Simulation summary

At the HSEsol level, In4SbAs3 (P-43m) (remark: doubtful: it includes the strain energy of another functional's geometry) shows a mixing energy relative to InSb and InAs in the F-43m structure of 15.50 meV/atom.